HSE06 predicts that a vacancy on the Al sublattice in α-Al2O3 (space group R-3c, #167) (charge 0, spin 3/2, about C3 symmetry, nucleus: Al with 6 O at 1.84 to 1.99 Å, 1.87 Å from the atom with the most spin, mean of 3 alike) (remark: the ground state is unsure; the isotropic part lacks core polarization) has an isotropic hyperfine parameter a for ²⁷Al of -6.63 MHz and a b(²⁷Al) = (A_∥ − A_iso)/2 of 0.43 MHz. HSE06 predicts that a defect pair of C replacing N and a vacancy on the N sublattice in wurtzite AlN (charge +1, spin 1/2, about Cs symmetry, nucleus: Al with 3 N at 1.90 to 1.92 Å and 1 C at 1.99 Å, 5.98 Å from the atom with the most spin) (remark: the isotropic part lacks core polarization) has an isotropic hyperfine parameter a for ²⁷Al of 28.7 MHz and a b(²⁷Al) = (A_∥ − A_iso)/2 of 3.79 MHz.